lithium cadmium tin telluride (Li₂CdSnTe₄) (space group I4̄, tetragonal) by DFT-PBEsol (remark: doubtful) → mean electronic relative permittivity 7.739, long-wavelength refractive index (mean over directions) 2.782